DFT results

* Σ83 (119)[1-10] symmetric tilt grain boundary in rock-salt TiC: DFT-r2SCAN (remark: not checked against measurements) ideal work of cleavage of the bulk crystal on the GB planes 5.11 J/m²
* (20-21) twin boundary of WC-structured TaN: DFT-r2SCAN (remark: not checked against measurements) ideal work of cleavage of the bulk crystal on the GB planes 6.26 J/m²
* Σ57 (871)[-111] symmetric tilt grain boundary in fcc Rh: DFT-r2SCAN (remark: not checked against measurements) ideal work of cleavage of the bulk crystal on the GB planes 5.34 J/m²
* (013) TB in monoclinic HfO2: DFT-r2SCAN (remark: not checked against measurements) ideal work of cleavage of the bulk crystal on the GB planes 3.59 J/m²
* Σ9 (221)[1-10] symmetric tilt grain boundary in bcc Ta: DFT-r2SCAN (remark: not checked against measurements) ideal work of cleavage of the bulk crystal on the GB planes 5.74 J/m²
* symmetric [1-100] tilt GB on the (11-23) plane in hcp Ti: DFT-r2SCAN (remark: not checked against measurements) ideal work of cleavage of the bulk crystal on the GB planes 4.31 J/m²
* Σ33(225) STGB with tilt axis [1-10] in face-centred cubic Ag: DFT-r2SCAN (remark: not checked against measurements) ideal work of cleavage of the bulk crystal on the GB planes 2.12 J/m²
* the (433) twin boundary in β-Sn: DFT-r2SCAN (remark: not checked against measurements) ideal work of cleavage of the bulk crystal on the GB planes 1.00 J/m²